PBEsol+DMFT at 600 K, paramagnetic gives the lanthanum cobalt technetium oxide La2CoTcO6 (No. 14) (double counting: following, kelvin: 600) a paramagnetic DFT+DMFT gap of 1.9 eV, a max. long-lived local moment mz (DMFT, PM phase) of 2.8 μ_B and a highest DMFT-calculated instantaneous local moment along the quantization axis of 2.88 μ_B.
PBEsol+DMFT at 600 K, paramagnetic gives SrCo(TeO3)2 (No. 14) (double counting: following, kelvin: 600) a paramagnetic DFT+DMFT gap of 3.3 eV, a max. long-lived local moment mz (DMFT, PM phase) of 2.9 μ_B and a highest DMFT-calculated instantaneous local moment along the quantization axis of 2.91 μ_B.
PBEsol+DMFT at 600 K, paramagnetic gives Ca2FeSeCl4 (No. 2) (double counting: following, kelvin: 600) a paramagnetic DFT+DMFT gap of 1.2 eV, a max. long-lived local moment mz (DMFT, PM phase) of 3.8 μ_B and a highest DMFT-calculated instantaneous local moment along the quantization axis of 3.80 μ_B.
PBEsol+DMFT at 600 K, paramagnetic gives the lithium iron arsenide LiFeAs (No. 129) (kelvin: 600) a paramagnetic DFT+DMFT gap of 0.0 eV, a max. long-lived local moment mz (DMFT, PM phase) of 2.2 μ_B and a highest DMFT-calculated instantaneous local moment along the quantization axis of 2.66 μ_B.
PBEsol+DMFT at 600 K, paramagnetic gives the strontium tantalum vanadium oxide Sr2TaVO6 (No. 12) (double counting: following, kelvin: 600) a paramagnetic DFT+DMFT gap of 1.0 eV, a max. long-lived local moment mz (DMFT, PM phase) of 1.9 μ_B and a highest DMFT-calculated instantaneous local moment along the quantization axis of 2.14 μ_B.
PBEsol+DMFT at 600 K, paramagnetic gives Sr2Mn3As2O2 (No. 139) (double counting: following, kelvin: 600) a paramagnetic DFT+DMFT gap of 1.2 eV, a max. long-lived local moment mz (DMFT, PM phase) of 4.7 μ_B and a highest DMFT-calculated instantaneous local moment along the quantization axis of 4.76 μ_B.
PBEsol+DMFT at 600 K, paramagnetic gives the rubidium manganese gallium oxide RbMnGa2O5 (No. 40) (double counting: following, kelvin: 600) a paramagnetic DFT+DMFT gap of 2.8 eV, a max. long-lived local moment mz (DMFT, PM phase) of 4.0 μ_B and a highest DMFT-calculated instantaneous local moment along the quantization axis of 4.04 μ_B.
PBEsol+DMFT at 600 K, paramagnetic gives MnAl2O4 spinel (double counting: following, kelvin: 600) a paramagnetic DFT+DMFT gap of 5.0 eV, a max. long-lived local moment mz (DMFT, PM phase) of 4.8 μ_B and a highest DMFT-calculated instantaneous local moment along the quantization axis of 4.84 μ_B.